Calculated properties

## Ti4NbNi3Ge4 (space group Pm), Cu at the Ni position (CuNi) (3-fold site), site fraction 1/6
MS0 results
D(E) averaged from about 0.4 eV below to about 0.4 eV above EF: 0.638 states/eV per atom